Simulation summary

1. otherwise clean Si₀.₅Ge₀.₅(001)(2×1) of an unrelaxed epilayer lattice-locked to silicon, −2.0% biaxial strain, reaction GeH2* → GeH* + H* (decomposition of an adsorbed fragment; the group's H moves to a surface Ge atom that is bonded to its site) bridging neighbouring atoms of two dimers in one row (Si and Si), slab model with a 2.36 nm² lateral cell: transition-state theory on RPBE//r²SCAN+rVV10 (remark: r2SCAN+rVV10 missed its lab check on barriers; a state with two lone dangling bonds may have a lower, spin-polarized form; one random arrangement of the alloy) log10 k (k in s⁻¹) at 400 °C 7.1, log10 k (k in s⁻¹) at 600 °C 8.5, log10 k (k in s⁻¹) at 800 °C 9.3, log10 k (k in s⁻¹) at 1000 °C 9.9
2. amorphous SiO₂ with 4.1 OH groups per square nanometer, reaction O-H* + (O)2WCl3* → (O)3WCl2* + HCl (later ligand exchange; following O-H* + WCl5 → O-WCl4* + HCl and then O-H* + O-WCl4* → (O)2WCl3* + HCl; the grafted W is bonded to two O of the surface), slab model with a 1.45 nm² lateral cell: transition-state theory on HSE06-D3(BJ)//r²SCAN+rVV10 with a ωB97M-V cluster correction (remark: r2SCAN+rVV10 missed its lab check on barriers; may be largely strain; one patch of a glass that a learned potential made) log10 k (k in s⁻¹) at 100 °C -3.9, log10 k (k in s⁻¹) at 200 °C -0.5, log10 k (k in s⁻¹) at 300 °C 1.7, log10 k (k in s⁻¹) at 400 °C 3.3
3. otherwise Cl-covered Si(001)-2×1, reaction AlCl3(g) → AlCl2* + Cl* (dissociative adsorption) at the two atoms of one dimer (bare Si and bare Si), 2.36 nm² cell: transition-state theory on rev-vdW-DF2//r²SCAN+rVV10 (remark: r2SCAN+rVV10 missed its lab check on barriers) log10 of the rate constant (s⁻¹) for reaction from the adsorbed state at 400 °C 11.9, log10 of the rate constant (s⁻¹) for reaction from the adsorbed state at 600 °C 12.0, log10 of the rate constant (s⁻¹) for reaction from the adsorbed state at 800 °C 12.1, log10 of the rate constant (s⁻¹) for reaction from the adsorbed state at 1000 °C 12.2
4. β-Si3N4(0001) with 6.0 OH and 6.0 NH per nm², etch step (*N)SiF3 + HF(g) + NH3(g) → *NH + NH3(g) + SiF4(g) (HF breaking the last Si-N back bond, with NH3 as the proton's relay; once the site has reacted with 2 HF), 1.50 nm² cell: transition-state theory on HSE06-D3(BJ)//r²SCAN+rVV10 with a ωB97M-V cluster correction (remark: r2SCAN+rVV10 missed its lab check on barriers; a lower adsorbed state, with the proton already passed, may exist; a proton is already shared or passed in the adsorbed state; the surface is metastable, as it has a lower form) log10 of the rate constant in s⁻¹ for reaction from the adsorbed state at 25 °C -8.4, log10 of the rate constant in s⁻¹ for reaction from the adsorbed state at 250 °C 0.5, log10 of the rate constant in s⁻¹ for reaction from the adsorbed state at 600 °C 5.3
5. 4H-SiC(0001) with single-bilayer steps and hydrogen passivation everywhere but the reaction site, reaction CH3* + H* → CH4(g) (recombinative desorption) at an atom of a step's edge and the lower terrace's nearest (C-CH3 and Si-H), slab model with a 2.62 nm² lateral cell: transition-state theory on RPBE//r²SCAN+rVV10 (remark: r2SCAN+rVV10 missed its lab check on barriers; a state with two lone dangling bonds may have a lower, spin-polarized form) log10 k (k in s⁻¹) at 1100 °C 5.1, log10 k (k in s⁻¹) at 1350 °C 6.8, log10 k (k in s⁻¹) at 1600 °C 8.1